Calculated properties

Ta3Sb(PO4)6 [R3], negative charge carriers (e⁻) by HSE06+SOC (remark: The electrons are so heavy that they may hop rather than move in bands, which the calculation assumes) → thermopower at 900 K for a doping level of 1e+18 cm⁻³ -774 μV K⁻¹, thermopower at 900 K for a doping level of 1e+19 cm⁻³ -575 μV K⁻¹, thermopower at 900 K for a doping level of 1e+20 cm⁻³ -376 μV K⁻¹, thermopower at 900 K for a doping level of 1e+21 cm⁻³ -173 μV K⁻¹
BaLaGaS4 [P21/m], electrons by r2SCAN+SOC → thermopower at 600 K for a doping level of 1e+18 cm⁻³ -537 μV K⁻¹, thermopower at 600 K for a doping level of 1e+19 cm⁻³ -340 μV K⁻¹, thermopower at 600 K for a doping level of 1e+20 cm⁻³ -156 μV K⁻¹, thermopower at 600 K for a doping level of 1e+21 cm⁻³ -39 μV K⁻¹
Ba3Ge6O12N2 [P-3], free holes by HSE06+SOC → thermopower at 900 K for a doping level of 1e+18 cm⁻³ 802 μV K⁻¹, thermopower at 900 K for a doping level of 1e+19 cm⁻³ 603 μV K⁻¹, thermopower at 900 K for a doping level of 1e+20 cm⁻³ 405 μV K⁻¹, thermopower at 900 K for a doping level of 1e+21 cm⁻³ 205 μV K⁻¹
BaMg2Se3 (barium magnesium selenide) [Immm] by r2SCAN+rVV10 → r.m.s. amplitude of vibration of barium parallel to the a axis at 298 K 0.106 Å, r.m.s. amplitude of vibration of barium parallel to the b axis at 298 K 0.131 Å, u_rms,∥c(Ba, 298 K) 0.112 Å, r.m.s. amplitude of vibration of magnesium parallel to the a axis at 298 K 0.109 Å, r.m.s. amplitude of vibration of magnesium parallel to the b axis at 298 K 0.111 Å, u_rms,∥c(Mg, 298 K) 0.099 Å
SnSb2Te4 [R-3m] by HSE06+SOC → S_undoped(300 K) with DOS scattering 43 μV K⁻¹, S_undoped(600 K) with DOS scattering 1 μV K⁻¹, S_undoped(900 K) with DOS scattering -8 μV K⁻¹
PrZnSbO [P4/nmm], at 300 K by r2SCAN → median group velocity of heat-carrying phonons along the direction of lowest thermal conductivity 1.4 km/s, median phonon scattering time for heat-carrying modes in the direction of poorest heat conduction 29 ps
kilchoanite (Ca3Si2O7) by r2SCAN → vibrational free energy at 50 K 80 meV per atom, vibrational free energy at 100 K 79 meV per atom, vibrational free energy at 200 K 71 meV per atom, vibrational free energy at 298 K 57 meV per atom, vibrational free energy at 600 K -20 meV per atom, vibrational free energy at 1000 K -175 meV per atom
Cs2Ba2(CO3)3 [I213] by r2SCAN → elastic modulus c11 72.2 GPa, elastic modulus c12 25.3 GPa, elastic modulus c44 11.3 GPa
RhSbSe [P213], at 300 K by r2SCAN → third-order force as a percentage of the second-order force for classical thermal displacements 13, 4ph percentage of the scattering rate of heat-carrying modes 4, percentage contribution of tunneling to thermal conductivity 1
RhSbP [P21/c], for T = 300 K by r2SCAN → third-order force as a percentage of the second-order force for classical thermal displacements 13, 4ph percentage of the scattering rate of heat-carrying modes 2, percentage contribution of tunneling to thermal conductivity 0.00
Nb3Si2 (niobium silicide) [P4/mbm] by r2SCAN → pressure shift rate of the highest-frequency vibrational mode 3.7 cm-1/GPa, Gruneisen parameter of the highest phonon mode 1.60, lowest Grüneisen parameter among modes from 50 cm-1 upward 1.2, K 202 GPa
Li2SnTeO6 [Pnn2] by r2SCAN (remark: signs depend on the cell's orientation) → d15 0.6 pC/N, d24 7.6 pC/N, d31 -0.4 pC/N, d32 2.2 pC/N, d33 -1.6 pC/N